When FePdNi (space group I4mm) is calculated with HSE06 hybrid DFT, the lowest zone-center optical phonon frequency (negative if imaginary) is 129.0 1/cm. When intermetallic Nb₃Ru₄Mo (space group P4/mmm) is calculated with PET-OMat-S (machine-learned potential), the E_form is 0.0 eV/atom. We ran GAM on intermetallic Pd₂CuAl (space group I4/mmm) and found that its volume per atom is 14 Å^3/atom. When Sr2YNbO6 (space group C2/m) is calculated with MACE-MPA-0+D3(BJ) (machine-learned potential), the shear modulus (VRH average) is 63.56 GPa, the VRH-averaged elastic modulus E is 164.8 GPa, the Poisson's ratio νH in the Hill approximation is 0.297, the longitudinal wave speed cL in a polycrystal is 6.485 km/s, the transverse acoustic velocity vT in polycrystalline form is 3.487 km/s and the Debye temperature (elastic) is 476.5 K. When GaSBr (space group C2/m) is calculated with vdW-DF-C09 (remark: doubtful), the conduction-band effective mass is 0.48 m_0. When K2LiAlH6 (space group Fm-3m) (-0.8% biaxial strain in the (001) plane) is calculated with r2SCAN+D3(BJ)-ATM (remark: without LO-TO splitting), the highest phonon wavenumber at q = 0 (without LO–TO splitting) is 1546 1/cm. When InAl3AsSb3 (space group Pm) is calculated with SCAN0, the theoretical energy band gap is 1.7 eV. When intermetallic Ti₂RhZn (space group Fm3̄m) is calculated with DFT (PBEsol), the average DOS within approximately ±0.2 eV of the Fermi level is 1.071 states/eV per atom, the mean carrier speed at the Fermi energy is 2.471 10⁵ m/s, the shear modulus (VRH average) is 29.60 GPa, the VRH-averaged elastic modulus E is 83.75 GPa, the elastic stiffness coefficient c11 is 191.4 GPa and the elastic stiffness coefficient c12 is 149.7 GPa.